Calculated properties

When the (100) surface of SrTcO3 (strontium technetium oxide) in C2/m (t_film = 18.2 Å) is calculated with LDA, the EA is 3.2 eV.
We ran r2SCAN on the BaMnAs2O8(100) surface in C2/m (t_film = 12.1 Å) (remark: not the ground state) and found that its EA is 6.1 eV.
We ran HSE06 on the (010) surface of Zn3S2Te in Imm2 (11.9 Å film) and found that its EA is 3.3 eV.
When the strontium peroxide(001) surface in Immm (t_film = 9.7 Å) is calculated with r2SCAN+rVV10, the EA is 1.3 eV.
We ran HSE12s on the Li4SeO5(001) surface in C2/c (t_film = 7.8 Å) and found that its EA is 1.7 eV.
We ran TM on the ordered CuTe0.5Se1.5(010) surface in Cc (t_film = 11.4 Å) and found that its EA is 4.5 eV.
We ran r2SCAN on the beta-silver gallium oxide(010) surface (t_film = 14.2 Å) and found that its EA is 5.5 eV.
When a (010)-cut slab of Ag2PdF4 (silver palladium fluoride) (thickness ≈ 9 Å, indices referred to the ordered cell) is calculated with HSE06, the EA is 4.0 eV.
When the (001) surface of LaAlO3 in C2/c (11.3 Å film) is calculated with PBEsol+D3, the EA is 1.3 eV.
We ran r2SCAN on the (11-20) surface of K2CuIrH6 in P-3m1 (8.4 Å film) and found that its EA is 2.0 eV.
We ran SG4 on the Zn2OSe(110) surface in I-42d (t_film = 7.2 Å) and found that its EA is 4.2 eV.
We ran BEEF-vdW on the ordered PbS0.2Te0.8(010) surface in C2/m (t_film = 4.5 Å) and found that its EA is 3.7 eV.